Simulation summary

PBEsol on r2SCAN+rVV10 geometries predicts that a Ruddlesden-Popper Sr3Ti2O7 supercell (2 f.u.) in which Zr replaces 1 of the Ti atoms (stress-free, space group C2, the ideal Ruddlesden-Popper cell's axes a ≤ b) (remark: not checked against measurements) has a mean Born effective charge of Sr along a of 2.42 e, a mean Born effective charge of Sr along b of 2.42 e, a mean Born effective charge of Sr along c of 2.71 e, a mean Born effective charge of Zr along a of 6.43 e, a mean Born effective charge of Zr along b of 6.44 e and a mean Born effective charge of Zr along c of 5.53 e.
DFT (PBEsol) predicts that a 180° wall with an (010) wall plane in the polar o-phase (Pca2_1) of HfO2 (at +2% biaxial strain transverse to the polar axis, keeping the tetragonal pattern with the polar layers in register) (remark: not checked against measurements) has a wall energy of 246.8 mJ/m², a barrier for the whole wall to move one step (with oxygen staying in its cation tetrahedron) of 161.1 mJ/m² and a change in polarization across the wall (with oxygen staying in its cation tetrahedron) of 94.2 μC/cm².
r2SCAN+rVV10 gives polar orthorhombic (Pca21) Hf0.5Zr0.5O2 with Sc on 12.5% of the cation sites and compensating vacancies on 3.12% of the O sites ((001) film at 0% biaxial strain, one quasi-random Hf14Zr14Sc4O62 cell, single domain, axis 1 the long one and 3 along the polarization as counted from fluorite) (remark: not checked against measurements) a piezoelectric constant e31 of 0.78 C/m², a piezoelectric constant e32 of -1.44 C/m², a piezoelectric constant e15 of 0.11 C/m² and a piezoelectric constant e24 of 0.81 C/m².
DD-PBE0 gives one added water molecule (whole or as two hydroxyls) in amorphous In-Zn oxide (In:Zn = 2:1) (at a site beside a void where it rests at charge 0 as two hydroxyls, with O bonded to Zn at 2.05 Å, In at 2.16 Å, In at 2.22 Å, and O bonded to Zn at 1.93 Å, In at 2.12 Å, Fermi level at the conduction band minimum, against water vapour) (remark: a learned potential made the glass; not checked against measurements, and a related check on crystals missed; without dispersion; one site in one model) a formation energy (charge 0) of -0.98 eV.
r2SCAN+rVV10 gives H_O at the 180° domain wall on (100) in polar orthorhombic Hf0.5Zr0.5O2 (space group Pca2_1) (with the tetragonal pattern reversed and the polar layers in register, cations ordered in planes that alternate along c, charge +1, defect at (0.25, 0.75, 0.25) of the non-polar parent's cell, 3-fold O site, one defect per 51 Å² of wall) (remark: not checked against measurements; the two domains differ here, though by symmetry they shouldn't; uncorrected for its images' field, which can attract the wall) a size of its energy difference between the two domains of 0.053 eV.
LAK on r2SCAN geometries gives an O atom (neighbours Zn at 1.95 Å (which has 3 O), Zn at 1.98 Å (4 O), Zn at 1.99 Å (4 O), In at 2.24 Å (6 O); 3.02 Å from the defect) at an O vacancy (charge +1; the missing O was bonded to 1 In and 2 Zn; nearest metals Zn at 1.6 Å, Zn at 1.7 Å, Zn at 2.7 Å, In at 3.0 Å and In at 3.1 Å) in amorphous In-Ga-Zn oxide (In:Ga:Zn = 1:1:4) (remark: a learned potential made the glass; it may ionize in a larger cell; this form is never the stable one in HSE06) a net s spin on the atom (in its PAW sphere) of 0.008 electrons and a net p spin on the atom (in its PAW sphere) of 0.062 electrons.
LAK on r2SCAN geometries predicts that an O atom (neighbours Zn at 1.92 Å (which has 5 O), In at 2.09 Å (6 O), In at 2.14 Å (5 O), Zn at 2.14 Å (5 O); 2.5 Å from the defect) at interstitial H (charge 0; as H on metal; nearest metals Zn at 1.7 Å, In at 2.2 Å, Zn at 2.3 Å, Zn at 2.7 Å and In at 3.2 Å) in a-In-Zn-O (cation ratio In:Zn = 1:2) (remark: a learned potential made the glass; the structure isn't a minimum in HSE06; this form is never the stable one in HSE06) has a net s spin on the atom (in its PAW sphere) of 0.002 electrons and a net p spin on the atom (in its PAW sphere) of 0.080 electrons.
HSE06 hybrid DFT gives C on Si's site next to interstitial H in beta-Si3N4 [P63/m] (in its lowest form at each charge) (remark: not checked against measurements) a transition level above the valence band top at a hydrostatic volume change of -1.5% (-1/-3) of 4.664 eV, a transition level above the valence band top at a hydrostatic volume change of +1.5% (-1/-3) of 4.457 eV, a transition level above the valence band top at -2% biaxial strain in the (001) plane (-1/-3) of 4.604 eV, a transition level above the valence band top at +2% biaxial strain in the (001) plane (-1/-3) of 4.425 eV, a transition level above the valence band top at -1% strain under uniaxial stress along [100] in the most favourable orientation (-1/-3) of 4.518 eV and a transition level above the valence band top at +1% strain under uniaxial stress along [100] in the most favourable orientation (-1/-3) of 4.533 eV.
r2SCAN meta-GGA predicts that a Zn atom (neighbours O at 1.85, 1.90 and 1.93 Å; nearest metal Ga at 3.01 Å; 2.41 Å from the defect) at an O vacancy holding one H (charge 0; as H on metal; the missing O was bonded to 2 In and 1 Zn; nearest metals In at 1.9 Å, In at 2.3 Å, Zn at 2.4 Å, In at 3.2 Å and Zn at 3.3 Å) in reduced-density amorphous InGaZnO4 (ρ = 5.53 g cm⁻³) (remark: not checked against measurements; a learned potential made the glass; the isotropic part lacks core polarization; this form is never the stable one in HSE06) has an isotropic ⁶⁷Zn hyperfine coupling of 1.8 MHz, a principal ⁶⁷Zn hyperfine value (smallest in size) of 0.1 MHz, a principal ⁶⁷Zn hyperfine value (middle in size) of 1.1 MHz and a principal ⁶⁷Zn hyperfine value (largest in size) of 4.3 MHz.
B2GP-PLYP-D3(BJ)//ωB97X-D3(BJ) predicts that electron-impact ion-pair formation from gas-phase TaOCl giving TaO⁺ and Cl⁻ (remark: not checked against measurements; a ground state's spin is unsure; lacks the spin-orbit correction) has a thermochemical threshold energy at 0 K of 8.79 eV.
HSE06 on r2SCAN geometries gives a Zn atom (bonded to 4 O at 1.94 to 2.02 Å) in amorphous In-Ga-Zn-O (In:Ga:Zn = 1:2:1) (non-defective cell, melt-quench realization 3) (remark: such values missed their lab check; a learned potential made the glass; the sign means little, as η is near 1) a quadrupole coupling C_Q of ⁶⁷Zn of -16.4 MHz.
r2SCAN ΔSCF predicts that a Hf atom (bonded to 5 O at 2.03 to 2.35 Å and 1 Al at 3.03 Å; bonded to the added O; 2.6 Å into the monoclinic HfO2(001) from the electrode's outer plane) at interstitial O (2.1 Å into the monoclinic HfO2(001) from the electrode's outer plane) in a stack of monoclinic HfO2(001) film with Ti3AlC(001) top and bottom electrodes (remark: atoms' shifts narrowly missed their lab check; one small model of the interface; includes a wider rearrangement of the stack; the stack's own moments are left out; without the defect, a final state screened by an electron from the metal, up to 1 eV under the poorly screened one; a final state screened by an electron from the metal, up to 1 eV under the poorly screened one; the frozen core made Hf's shifts 21% too large in test molecules) has a core-level Hf 4f binding-energy shift (relative to the same atom without the defect) of 0.11 eV.
a collision-limit estimate on CCSD(T)//PBE0-D3(BJ) gives the gas-phase reaction Ti(MeCp)Cl3 → Ti(MeCp)Cl2 + Cl (remark: not checked against measurements) a log10 of an upper bound on the high-pressure rate constant in s⁻¹ (200 °C) of -21.9, a log10 of an upper bound on the high-pressure rate constant in s⁻¹ (300 °C) of -15.0 and a log10 of an upper bound on the high-pressure rate constant in s⁻¹ (400 °C) of -10.2.
rev-vdW-DF2 gives the reaction Ni(tmeda)Cl2* → Ni(CH3N(CH3)CH2CHN(CH3)CH3)Cl2* + H* on Al/Ni-terminated NiAl(110) precovered with 12.2 Al per nm² (1.64 nm² cell, tmeda: tetramethylethylenediamine) (remark: this method missed its lab check on clean surfaces' barriers; an adsorbed state may be short-lived; it may split as it lands; the surface itself rearranges; only an estimate, as no saddle converged) an activation barrier from the adsorbed reactant of 0.85 eV.
RPBE//rev-vdW-DF2 predicts that the adsorbed Ta(HI)(NH)I2 species on the N-terminated (10-11) facet of ε-phase TaN (remark: the same calculation in rev-vdW-DF2 missed its lab check; some starts fell apart, so it may be short-lived) has a formation energy (against Ta(s), HI(g), NH3(g) and H2(g)) of -3.90 eV.
r2SCAN+rVV10 gives Mg-doped rutile TiO2 with 1 Mg replacing Ti and 1 O vacancy per 8 formula units (lowest-energy configuration found, (110) film coherently strained to MoO2, space group P1) (remark: not checked against measurements; for one orientation of the dopants) a share of O in the valence band edge of 0.94, a share of Ti in the valence band edge of 0.06, a share of Ti in the conduction band edge of 0.91 and a share of O in the conduction band edge of 0.09.
optB88-vdW//rev-vdW-DF2 predicts that Ti(cyclo[CCHCHCHCH]) adsorbed on Si-terminated C54-TiSi2(111) precovered with 8.8 Si per nm² (cell cross-section 1.36 nm^2) (remark: the same calculation in rev-vdW-DF2 missed its lab check on clean surfaces) has a formation energy (against Ti(s), CH4(g) and H2(g)) of 3.36 eV and a change in adsorption energy from the clean surface (positive if weaker) of -0.56 eV.
RPBE predicts that the Al vacancy on the Al-terminated (100) surface of CsCl-type RuAl (lowest-energy termination, no surface reconstruction) (remark: the same calculation in r2SCAN missed its lab check on pure metals' adatoms; uses lower magnetic states in which it wasn't relaxed) has a migration barrier of 1.35 eV and an activation energy of diffusion, formation plus migration (stoichiometric crystal at 300 °C) of 2.50 eV.
ωB97X-D3(BJ) predicts that gaseous Ta(NtBu)(NH2)3⁺ (doublet, cation of: triamido(tert-butylimido)tantalum) has a lowest Hirshfeld spin population on one amido ligand of 0.00 and a highest Hirshfeld spin population on one amido ligand of 0.09.
r2SCAN+rVV10 gives tricarbonyl(trimethylenemethane)ruthenium adsorbed on a full inhibitor layer of acetylacetone (enol) (bound by Hacac → C5H7O2* + ½ H2; 2.7 per nm²), less one molecule per cell, on clean (110) surface of tungsten (simulation cell cross-section 1.48 nm²) a shortest distance from the molecule's C to the surface's W of 2.12 Å, a height of the precursor's Ru above the undisturbed layer's top heavy atom of -0.9 Å and a net Bader charge of the adsorbed molecule of -2.91 e.
ωB97M-V with measured sublimation enthalpies gives the reaction MoH2Cp2(g) + 4 CH3CH2OH(g) → Mo(s) + 4 CH3CHO(g) + 5 C2H4(g) (remark: this method missed its lab check) a reaction enthalpy at 298 K of 2.51 eV.
ωB97X-D3(BJ) predicts that gaseous N2H⁺ (singlet, cation of: diazenyl radical) has a N-N distance of 1.086 Å, a N-H bond length of 1.038 Å and a H-N-N angle of 180 degrees.
LAK on r2SCAN geometries gives a Zn atom (bonded to 4 O; 3.38 Å from the defect) at interstitial H (charge +1; as a hydroxyl; nearest metals Ga at 2.3 Å, Zn at 2.4 Å, Ga at 3.3 Å, Zn at 3.3 Å and Zn at 3.4 Å) in amorphous In-Ga-Zn-O (In:Ga:Zn = 1:3:2) (remark: such values missed their lab check; a learned potential made the glass) a quadrupole coupling C_Q of ⁶⁷Zn of -7.7 MHz.
transition-state theory on r2SCAN+rVV10 predicts that the reaction La-O + NH3 → La-NH2 + H-O of one molecule with one La-O bond in amorphous LaAlO3 (at one 2.37 Å bond picked for a low product, with the attacked La bonded to 6 O, and the leaving O to 4 La at angles of 96°, 115° and 138° to the bond) (remark: not checked against measurements; a learned potential made the glass; other bonds change too; the search is unsure in glasses with a metal; includes the molecule's move from another atom, where it may react more easily; the attacked bond doesn't fully break; no tunnelling or back reaction) has a log10 of the rate constant in s⁻¹ (once the molecule is beside the bond, 400 °C) of 0.6 and a log10 of the rate constant in s⁻¹ (once the molecule is beside the bond, 900 °C) of 6.0.
HSE06-D3//r2SCAN+rVV10 gives Mo(NMe2)4 adsorbed on Si(100)-(2×1), with one H on each dimer atom (not dissociated, surface concentration 0.85E14 cm-2) (remark: not checked against measurements; the gap nearly closes, so it's sensitive to the cell and method) an adsorption energy (negative if bound) of -0.85 eV.
r2SCAN-D4//ωB97X-D3(BJ) predicts that the gas-phase silylation Cu(P(CH3)3)Cp + SiH4 → Cu(P(CH3)3)(SiH3) + CpH (remark: not checked against measurements) has a reaction enthalpy at 298 K of 91.4 kJ/mol.
r2SCAN+rVV10 predicts that a shorted capacitor of wurtzite GaN (0001) between C-ended TiC(111) electrodes (8 cation planes thick, rock-salt TiC strained to fit the film, single domain) (remark: the same calculation in HSE06 missed its lab check; an interface reacted; a band edge is near the Fermi level in r2SCAN+rVV10, so carriers may spill into the film; in GaN, electron barriers came out too high and hole barriers too low) has an electron barrier (interface that the polarization points away from) of 0.28 eV, an electron barrier (interface that the polarization points toward) of 1.94 eV, a hole barrier (interface that the polarization points away from) of 2.00 eV and a hole barrier (interface that the polarization points toward) of 0.34 eV.
r2SCAN meta-GGA predicts that Cu2As [P4/nmm, tetragonal] (remark: not checked against measurements) has a share of the projected density of states at the Fermi level (Cu s orbitals) of 4 %, a share of the projected density of states at the Fermi level (Cu p orbitals) of 6 %, a share of the projected density of states at the Fermi level (Cu d orbitals) of 33 %, a share of the projected density of states at the Fermi level (As s orbitals) of 3 % and a share of the projected density of states at the Fermi level (As p orbitals) of 54 %.
r2SCAN+rVV10 predicts that N-doped Pca2₁ Hf0.5Zr0.5O2 with N substituting on 9.38% of the anion sublattice and compensating O vacancies on 4.69% of O sites (no applied stress, one SQS realization with cell contents Hf16Zr16O55N6) (remark: a more distorted form of the stress-free polar phase is lower) has a density of 8.146 g/cm³ and an effective polar phonon frequency of 301 cm-1.
harmonic transition-state theory on r2SCAN+rVV10//rev-vdW-DF2 predicts that the elementary step cyclo[CCH2CH2CHCHCHCH2CH]* → cyclo[CCCH2CH2CHCHCHCH2]* + H* on the Al/Ir-terminated IrAl(110) surface (remark: the same calculation in rev-vdW-DF2 missed its lab check on barriers) has a log10 of the forward rate constant in s⁻¹ (200 °C) of 13.0, a log10 of the forward rate constant in s⁻¹ (300 °C) of 13.1, a log10 of the forward rate constant in s⁻¹ (400 °C) of 13.1 and a log10 of the backward rate constant in s⁻¹ (300 °C, per site at unit coverages) of 6.2.
ωB97M-V//r2SCAN+rVV10 gives the reaction [C5H13O2Si]* + Ru(chd)(CO)3 → [C5H13O2Si]Ru(chd)(CO)2* + CO (Ru(chd)(CO)3 = tricarbonyl(1,3-cyclohexadiene)ruthenium) at a full inhibitor layer of trimethoxy(propyl)silane (bound by Si(nPr)(OMe)3 + H* → SiC5H13O2* + CH4O; 2.8 per nm²) on amorphous SiO2 with 4.1 OH/nm² (simulation cell cross-section 1.45 nm²) (remark: not checked against measurements; one patch of a glass that a learned potential made; the slab has a lower form) a reaction energy (from the separated reactants to the adsorbed products) of 0.73 eV and a reaction energy (from the separated reactants to the separated products) of 0.87 eV.
transition-state theory on optB88-vdW//r2SCAN+rVV10 gives the reaction [CH3S]* + MoCl5 → Cl* + [CH3S]MoCl4* at a full inhibitor layer of methanethiol (bound by MeSH → CH3S* + ½ H2; 6.2 per nm²), less one molecule per cell, on bare TiN(100) (1.78 nm² cell, gas at 10 Pa) (remark: not checked against measurements; from a constrained structure, not a true saddle; its electronic state is in doubt; the adsorbed precursor is ionized, so this holds only at about one per cell; the top may be a constrained point on the way into the layer; with estimated vibrations) a log10 of the rate constant of the reaction from the adsorbed state in s⁻¹ (400 °C) of 10.0.